* bare AlN(10-10), surface Al atom (bonded to 3 N, and to F of the adsorbate; 0.2 Å above the adsorbate-free surface's top heavy atom) beside reacted MoF6 (split into F4Mo (on Al and N) and 2 × F (on Al)), coverage 1.08 per nm²: PBEsol ΔSCF on r2SCAN+rVV10 geometries (remark: its lab check passed, but had no case like this; its calibration, in a metal, may not carry over; other products may be lower) BE(Al 2p3/2) relative to E_vac of the surface prior to adsorption (single-line experimental calibration) 77.29 eV
* (CH3)2NNH2* dissociating to CH3N(CH2)NH2* + H* on Ir(111) at 2.5 Me-amd/nm², 1.61 nm² cell, Me-amd: N,N'-dimethylacetamidinate: RPBE//rev-vdW-DF2 (remark: the reactant is unbound in this method, so this means little) energy barrier for the surface reaction from the adsorbed initial state 0.96 eV